Simulation summary

1. tetragonal AlBaGaS4 in P4/nbm: r2SCAN and r2SCAN+rVV10 highest polar longitudinal frequency 501 cm-1